Computed values

formula  theory  theoretical density [g cm⁻³]  avg. NN distance rNN [angstrom]  lattice constant a [angstrom]  average nearest-neighbor distance at the 4-coordinate Be site [angstrom]  expt.
B3 beryllium selenide  GGA-PBEsol  4.323  2.222  5.132  2.222  density = 4.315 g/cm³ (sphalerite), a = 5.139 Å (sphalerite, 298 K)